With SG4, we obtain for a tantalum-on-silver substitution in chalcopyrite GaAgTe2 (1 out of 8) a substitution energy E_sub of 2.99 eV.
With r2SCAN+D3(BJ)-ATM, we obtain for a copper-on-cadmium substitution (site 1 of 6) in Cd2SSe (space group #6) (1 out of 12) (remark: doubtful: it includes the strain energy of another functional's geometry) a substitution energy E_sub of 1.63 eV.
Calculations on a neutral Y-on-Te antisite in Y5SnTe4 (space group I4/m) (30-atom cell) with r²SCAN yield a mean radial shift ⟨Δr⟩ of the defect's first neighbours (negative if inward) of -0.019 Å and a maximum host-atom displacement of 0.883 Å.
With GGA-PBEsol, we obtain for the CoNdSi3(100) surface (space group #107) (d_slab = 8.1 Å) a total magnetic moment per atom of 0.62 μ_B/atom.